Computed values

PBEsol gives Na3SbTe4 (Cmmm, No. 65) a density of states within about 0.2 eV of the Fermi energy of 0.299 states/eV per atom.
rev-vdW-DF2 predicts that PSeCl (P2_1/m, No. 11) (remark: without LO-TO splitting) has a highest optical phonon frequency at Γ of 376 cm^-1.
GW (G₀W₀@PBE) gives GaAl5P4As2 (Cm) (+2% biaxial strain in the (001) plane) a computed lowest direct bandgap of 2.164 eV.
r2SCAN gives CuAg4Ir3 (P2/m, No. 10) a V/N of 15.5 A^3/atom.
PET-MAD-S 1.6 (machine-learned potential) gives AgTiHfMg (P4mm, No. 99) a V/N of 19.3 A^3/atom.
HSE06 predicts that In2MgSiTeSe3 (Cm, No. 8) (remark: doubtful: it includes the strain energy of another functional's geometry) has a formation enthalpy of -0.58 eV/atom.
HISS+SOC predicts that PbCd3S2Te2 (R3m, No. 160) has a V/N of 31.6 A^3/atom.
r2SCAN predicts that Al4Cu2Pt (C2/m, No. 12) (on the lattice of CoCu2Al4) has a density of states within about 0.2 eV of the Fermi energy of 0.357 states/eV per atom.
r2SCAN gives GaIn5P4Sb2 (Pmm2, No. 25) (on the lattice of In5GaAs4Sb2) a mean nearest-neighbour (NN) spacing of 2.658 Å and a mean bond length between the P site and its 4 nearest neighbours of 2.610 Å.
r2SCAN gives SbGaF6 (R-3, No. 148) an elastic tensor component C44 of 42.60 GPa, a Hill-averaged Poisson ratio of 0.130, an isotropic aggregate V_P of 3.383 km s⁻¹, an isotropic aggregate V_S of 2.206 km s⁻¹ and an elastic Debye temperature θ_D of 298.2 K.
optB86b-vdW predicts that cubic trivanadium silicide (-0.75% uniaxial strain along [111]) has a density of states within about 0.2 eV of the Fermi energy of 1.550 states/eV per atom.
SevenNet-l3i5 (machine-learned potential) gives CoRhIrV (Pmmm, No. 47) a formation enthalpy of -0.31 eV/atom.
r2SCAN predicts that Mn2HfAs2 (I4/mmm, No. 139) (+0.5% biaxial strain in the (110) plane) has a V/N of 14.8 A^3/atom.
PBEsol predicts that HfTa2Fe3 (P4/mmm) (on the lattice of NbTa2Fe3) has a net magnetic moment μ of 0.30 μB/atom.
HISS predicts that HgAt2 (I-42d, No. 122) has a computed band gap of 1.90 eV.
LDA gives In3BN4 (R-3m, No. 166) (at 6 GPa) a computed band gap of 0.32 eV.